Computed values

Q: What does r2SCAN+rVV10 give for the band of the bend of OH bonded to Si (the highest in wavenumber of 3 such; one mode per cell) at the reacting site after the step O-H* + Hf(NEtMe)4 → O-Hf(NEtMe)3* + HNEtMe on amorphous SiO2 with 4.1 OH per nm² (1.5 nm² cell) (remark: such values missed their lab check in r2SCAN+rVV10; one small patch, and a learned potential made the glass; the product may have lower forms)?
A: The harmonic frequency is 1253 cm⁻¹.

Q: What does r2SCAN+rVV10 give for the band of the scissor of NH2 bonded to Si (one mode per cell) at the reacting site after the step N-HfCl3* + NH3 → N-HfCl2(NH2)* + HCl (earlier: HfCl4 binds at N-H and loses Cl as HCl) on β-Si3N4(0001) with NH2 and NH coverages of 6.0 and 6.0 nm⁻² (1.5 nm² supercell) (remark: such values missed their lab check in r2SCAN+rVV10; the product may have lower forms)?
A: The harmonic frequency is 1597 cm⁻¹ and the harmonic freq. (deuterated, H → D) is 1184 cm⁻¹.

Q: What does rev-vdW-DF2 give for the band of the antisymmetric C-H stretch of CH3 bonded to N (6 modes per cell) at the reacting site after the step Si-H* + Hf(NEtMe)4 → Si-Hf(NEtMe)3* + HNEtMe on (111) face of silicon with one hydrogen atom chemisorbed on each outermost atom (1.2 nm² supercell) (remark: the product may have lower forms)?
A: The harmonic freq. (intensity-weighted avg.) is 2932 cm⁻¹.

Q: What does r²SCAN give for interstitial N next to interstitial N in monoclinic HfO2 (P21/c) (charge 0, C1 symmetry, local vibrational mode: the only one, mainly a stretch of N-N) (remark: its lab check passed, but had no case like this)?
A: The harmonic vibrational frequency is 2112 cm⁻¹ and the ω_harm (¹⁴N → ¹⁵N at both defect N sites) is 2041 cm⁻¹.